Simulation summary

* beryllium silver tin telluride BeAg₂SnTe₄ (space group I4̄2m, tetragonal), (100) surface, t_film = 15.1 Å: PET-MAD-S 1.6 (machine-learned potential) surface energy σ 0.54 J m-2